compound; space group; case; functional; remark; result
bare Si(100), with buckled dimers (p(2×2)); -; "band of the bend of CH bonded to two C and Hf (mixed with the skeletal bend at CH bonded to two C and Hf; the 6th highest in wavenumber of 6 such; 4 modes per cell) at the reacting site after the step HfCp(NMe2)3 → Hf(C5H5)(NMe2)2* + NMe2*, 1.2 nm² cell"; r2SCAN+rVV10; the product may have lower forms; "minimum harmonic wavenumber among the band's modes 805 cm⁻¹; harmonic wave number of the uppermost mode in the band 853 cm⁻¹; harmonic vibrational frequency for an electric field normal to the surface 830 cm⁻¹; harmonic IR band position for light polarized parallel to the surface 840 cm⁻¹"
amorphous ternary oxide containing indium and zinc in a mole ratio of 2 to 1; -; "O atom (of a hydroxyl; neighbours In at 2.13 Å (which has 5 O), Zn at 2.25 Å (4 O), In at 2.28 Å (6 O); H at 1.018 Å; 1.02 Å from the defect) at interstitial H (charge +1; as a hydroxyl; nearest metals In at 2.5 Å, In at 2.6 Å, Zn at 2.7 Å, In at 2.8 Å and Zn at 2.9 Å), 1 eV broadening, energy scale calibrated to ZnO's measured peak"; r2SCAN with a full core hole; "such values missed their lab check; a learned potential made the glass"; "O K-edge XANES onset energy at σ = 0.25 Mb 532.84 eV; O K-edge XAS intensity-weighted average energy (IWAE, 528–548 eV) 539.45 eV; O K-edge NEXAFS peak position (1st of 2) 534.8 eV; O K-edge XAS peak position (peak 2 of 2) 539.6 eV"
rock-salt Al0.75Sc0.25N co-doped with 8.33 at.% Ca and 8.33 at.% Hf (cation basis); -; stress-free, one quasi-random Al28Sc12Hf4Ca4N48 cell; r2SCAN; not checked against measurements; lattice parameter a 4.307 angstrom
germanium impurity at the CSL Σ5 (310)[001] symmetric tilt boundary in fcc iridium; -; one solute atom per 0.94 nm²; RPBE; only its sign in r2SCAN was checked against measurements; change in ideal work of separation per segregant atom, Rice-Wang thermodynamic model, segregant at its most favourable site on either fracture surface (negative if embrittling) -1.69 eV
CH3CH2OH(ads) → CH3CH2O(ads) + H(ads) on Ru(0001) with 0.6 nm⁻² of preadsorbed para-cymene; -; 1.59 nm² cell, cymene: p-cymene; RPBE//rev-vdW-DF2; -; "transition-state energy relative to the adsorbed reactant 0.73 eV; ETS − E(separately adsorbed products) 1.19 eV"
wurtzite AlN; P63mc; Be on Al's site next to a vacancy of N, charge -1, spin 1/2, about Cs symmetry, nucleus: N with 4 Al at 1.87 to 1.92 Å, 3.66 Å from the atom with the most spin, mean of 2 alike; PBEsol on HSE06 geometries; -; "a_iso(¹⁴N) 2.53 MHz; ¹⁴N anisotropic hyperfine constant b (A∥ = a + 2b) 0.46 MHz; site spin magnetisation (Voronoi-cell integration) 0.012 electrons"
a (001) superlattice of perovskite SrTiO3 and SrHfO3; -; 1 and 3 cation planes in turn, stress-free, space group Pc, pseudocubic axes a ≤ b; r2SCAN+rVV10; "not checked against measurements; omits the quantum motion that keeps real SrTiO3 non-polar"; "mean Ti polar displacement along the a axis 0.143 angstrom; average polar shift of Ti in the b direction 0.143 angstrom; mean Ti polar displacement ⟨uc⟩ 0.002 angstrom"
monoclinic hafnium oxide; -; complex of a Ti-for-Hf substitution and a C-for-O substitution (Ti_{Hf}–C_{O}), charge -1, spin 1/2, on the O site with 4 Hf at a mean 2.20 Å, about C1 symmetry; r2SCAN on HSE06 geometries; this charge is never the stable one; "integrated spin density summed over all C sites 0.69 electrons; integrated spin density summed over all Hf sites 0.11 electrons; integrated spin density summed over all O sites 0.22 electrons; integrated spin density summed over all Ti sites -0.02 electrons"
Si on Ga's site with added H near the interface of Si3N4 on the polar faces of Al0.25Ga0.75N; -; 3.2 Å into the Al0.25Ga0.75N from interface 1, the metal face, (0001), of Al0.25Ga0.75N against Si3N4; r2SCAN; "one site in one model; the passivant doesn't stay bonded at the defect; not checked against measurements"; energy change upon passivation, with atoms supplied by or released as H2 molecules and the Fermi energy at the center of the Al0.25Ga0.75N bandgap (negative when exothermic) 0.88 eV
low-cristobalite SiO2(101) (single-silanol coverage: 4.9 nm⁻²); -; band of the O-H stretch of hydrogen-bonded OH bonded to Si (2 modes per cell) at the reacting site after the step Hf-O-H* + SiH(NMe2)3 → Hf-O-SiH(NMe2)2* + HNMe2 (earlier: HfCl4 binds at O-H and loses Cl as HCl, then H2O replaces the grafted group's Cl with OH, releasing HCl (three times)), 1.6 nm² cell; rev-vdW-DF2; the product may have lower forms; ⟨d⟩ of the stretching bonds 1.003 angstrom
gas-phase reaction of Pt(CH3)2(cod) with PH3 to give PtH(CH3)2(PH2)(cod); -; cod: 1,5-cyclooctadiene; ωB97M-V//ωB97X-D3(BJ); this method missed its lab check on activation energies; activation enthalpy at 298 K relative to the separated reactants on the singlet surface 88.8 kJ/mol
4H-SiC; P63mc; B on Si's site next to Ga on Si's site, 4H polytype, charge -1, spin 1/2, on the hexagonal site of Si and the hexagonal site of Si, about C1 symmetry, nucleus: C with 1 B at 1.67 Å, 2 Si at 1.89 Å and 1 Ga at 2.15 Å, with the most spin; HSE06; -; "isotropic HFCC for ¹³C 36.5 MHz; ¹³C anisotropic hyperfine parameter b (A∥ = a + 2b) 37.3 MHz; site spin magnetisation (Voronoi-cell integration) 0.391 electrons; PAW-sphere s spin population of the atom 0.012 electrons; site-projected net spin of p character (PAW sphere) 0.210 electrons"
SiH3Cl* → SiH2Cl* + H* on Co/Si-terminated CoSi(100) with 0.6 iPr-dad per nm²; -; 1.56 nm² cell, iPr-dad: 1,4-diisopropyl-1,4-diazabutadiene; harmonic transition-state theory on r2SCAN+rVV10//rev-vdW-DF2; "the same calculation in rev-vdW-DF2 missed its lab check on clean surfaces' barriers; it may split as it lands; the slab's lower magnetic state isn't used"; "log10(kf/s⁻¹) at 200 °C 10.1; log10(kf/s⁻¹) at 300 °C 10.7; log10(kf/s⁻¹) at 400 °C 11.1"
tetragonal ZrSiO4 (zirconium silicate); No. 141; complex of a missing Zr atom and a P-for-Si substitution (v_{Zr}–P_{Si}), in its lowest form at each charge; r2SCAN; not checked against measurements; "(−/3−) thermodynamic transition level above the valence band edge 0.90 eV; ∂(ε(-1/-3) − E_VBM)/∂P 16 meV/GPa; pressure derivative of the (-1/-3) level depth below the conduction-band minimum 11 meV/GPa"
GaAs (gallium arsenide); -; W interstitial (W_{i}), charge +2, spin 1, about C3v symmetry, nucleus: As with 4 Ga at 2.50 to 2.53 Å and 1 W at 2.78 Å, 2.78 Å from the atom with the most spin, mean of 3 alike; HSE06; -; "⁷⁵As nuclear quadrupole coupling constant 29.7 MHz; asymmetry of the EFG tensor 0.87; site spin magnetisation (Voronoi-cell integration) 0.080 electrons; PAW-sphere s spin population of the atom 0.001 electrons; site-projected net spin of p character (PAW sphere) 0.035 electrons; Nd↑ − Nd↓ in the atom's PAW sphere 0.001 electrons"
one indium atom incorporated on the scandium sublattice in the outermost plane of the scandium-terminated (010) face of ScSi; -; axes c < a < b, In relaxes off the site; rev-vdW-DF2; "this method missed its lab check on pure metals; run without spin, though it may be magnetic"; "In-on-Sc defect formation energy E_f (chemical potentials: gas-phase InH3 − 3/2 H2 for In, elemental solid for Sc) -0.36 eV; segregation energy E_seg with respect to the same type of site at a depth of 4.8 Å (negative if this site is favoured) -1.07 eV"
reaction Rh(CH2CHCHCH2)(Cp)* → Rh(Cp)* + CH2CHCHCH2* on Rh(211) precovered with 11.2 H per nm²; -; 1.78 nm² cell; RPBE//rev-vdW-DF2; it binds differently on the clean surface; ΔEa,app (covered − clean), with gas-phase reference states 1.25 eV
the reaction Si2H6* → 2 SiH3* on Si-terminated NbSi2(10-12) precovered with 9.1 Cl per nm²; -; 1.53 nm² cell; RPBE//rev-vdW-DF2; "the layer has a lower arrangement that the search missed; the surface itself rearranges; counts from the reactant's rearranged layer; the top may be too high, as its layer is in a higher form than the reactant's; the search may have missed a lower arrangement of the layer; may include a further rebuilding of the surface; getting through the layer probably has a higher barrier; only an estimate, as no saddle converged; it binds differently on the clean surface; the clean surface's value is doubtful"; ΔEa,app (covered − clean), with gas-phase reference states 2.59 eV
bare tungsten (110) substrate; -; band of the antisymmetric C-H stretch of CH3 bonded to Si and W (2 modes per cell) at the reacting site after the step SiMe3(NMe2) → SiMe3* + NMe2*, 1.1 nm² cell; PBEsol; "not checked against measurements; the product may have lower forms"; IR band intensity per simulation cell (electric field along the surface normal) 0.0 km/mol
monoclinic HfO2(010) between Pt(111) electrodes; -; "O atom (bonded to 1 Si at 1.75 Å and 3 Hf at 2.17 to 2.35 Å; bonded to the added Si; 4.1 Å into the monoclinic HfO2(010) from the electrode's outer plane) at Si on Hf's site (3.2 Å into the monoclinic HfO2(010) from the electrode's outer plane) in a stack"; LAK ΔSCF on r2SCAN geometries; "atoms' shifts narrowly missed their lab check; one small model of the interface; atoms move off their sites"; O 1s CLS vs. the same atom with the defect absent 1.40 eV
the reaction 3 MoBr4(g) + 13 SiCl4(g) + 8 H2(g) → Mo3Si(s) + 12 SiBrCl3(g) + 16 HCl(g); -; -; ωB97M-V with measured sublimation enthalpies and rev-vdW-DF2's formation energy of the solid; this method missed its lab check; change in enthalpy on reaction, ΔH, at 298 K 1.67 eV
surface reaction Co(CH2CHCH2)(CO)3_ad → Co(CH2CHCH)(CO)3_ad + H_ad on Si-terminated CoSi2(111) in the presence of 6.1 coadsorbed Co per nm²; -; 1.49 nm² cell; rev-vdW-DF2; "this method missed its lab check on clean surfaces' barriers; a bond is so stretched that an adsorbate may be little more than its pieces; further bonds break past the saddle"; transition-state energy relative to the adsorbed reactant 1.29 eV
2H-MoSe2 (P63/mmc) with Sb on 6.25% of the Se sites (2.0×10²¹ cm⁻³); -; bulk layered crystal, periodic array of neutral dopants, at the undoped r2SCAN+rVV10 lattice, no spin-orbit coupling; TASK on r2SCAN+rVV10 geometries; the same calculation in HSE06 missed its lab check; "rigid-band optical effective mass of the undoped host along the c axis at the same hole density 1.59 m0; optical effective mass perpendicular to the c axis of the undoped host in the rigid-band approximation at the same hole concentration 0.857 m0"
hexagonal N6Ta5; No. 193; W-for-Ta substitution (W_{Ta}), the lowest of the inequivalent sites; optB86b-vdW on r2SCAN geometries; not checked against measurements; W impurity formation energy, referenced to bulk W and bulk Ta 2.07 eV